Computed values

PBEsol predicts that GeSiN2O (Cc) has an atomic volume of 12.9 Å³/atom.
PBEsol gives ferroelectric LiNbO3 (R3c) a static dielectric constant of 38.3. In the lab, LiNbO3 (R3c) shows a static permittivity of 28 (single crystal, 298 K, component along modulating field).
PBEsol predicts that NaSnS2 (Imma, No. 74) has an enthalpy of formation of -0.74 eV per atom.
PET-MAD-S 1.6 (machine-learned potential) gives ordered InP0.875As0.125 (R3, No. 146) (-3.6% uniaxial strain along [0001]) a strain energy per atom of 8.846 meV/atom and a uniaxial normal stress (compression negative) of -3.234 GPa.